Calculated properties

| crystal | space group | theory | shear modulus (VRH average) [GPa] | Young's modulus E in the Hill approximation [GPa] |
|---|---|---|---|---|
| monoclinic NbW2CN2 | Pm, #6 | MACE-MPA-0 (machine-learned potential) | 63.59 | 177.9 |